DFT results

Q: What does HSE06 ΔSCF on r2SCAN+rVV10 geometries give for a surface Zn atom (bonded to 3 O, and to N of the adsorbate; 1.1 Å below the adsorbate-free surface's top heavy atom) beside the adsorbed product of the step O-Sn(NMe2)3* + H2O → O-Sn(NMe2)2(OH)* + HNMe2 (earlier: Sn(NMe2)4 binds at O-H and loses NMe2 as HNMe2) on hydroxylated (0001) surface of wurtzite ZnO with 5.6 bridging OH groups per nm² (coverage = 0.92/nm2) (remark: its lab check passed, but had no case like this; the slab has an unscreened polarization field; the slab's own field lowers the top's lines by roughly 0.2 eV against the substrate's; its calibration, in a metal, may not carry over; the product may have lower forms)?
A: The E_B(Zn 2p3/2) (adsorbate-free surface E_vac = 0, calibrated to one experimental line) is 1024.38 eV.